zirconium(IV) sulfide (ZrS2), freestanding sheet, 180°-twisted bilayer with S directly above non-interfacial S by LDA (remark: doubtful) => electron affinity 5.55 eV
ZrSeTe, freestanding sheet, bilayer, 0° twist, Te atop Se by PBE+D3(BJ) (remark: doubtful) => electron affinity 5.19 eV
indium monoselenide (InSe), freestanding sheet, double layer, interlayer rotation 180°, Se–Se eclipsed across the interface by PBEsol+D3(BJ) => electron affinity 4.42 eV
molybdenum ditelluride (MoTe2), freestanding sheet, bilayer, 180° twist, Te on top of Mo by r²SCAN+rVV10 => electron affinity 3.94 eV